Simulation summary

When Hf2Au3Ag (P4mm) is calculated with PET-OMat-S (machine-learned potential), the elastic constant C44 is 53.62 GPa and the Poisson's ratio (Hill average) is 0.379. When CsRbSn2O3 (R-3m) (at p = 4.5 GPa) is calculated with DFT (r2SCAN), the change in volume is -12.68 %.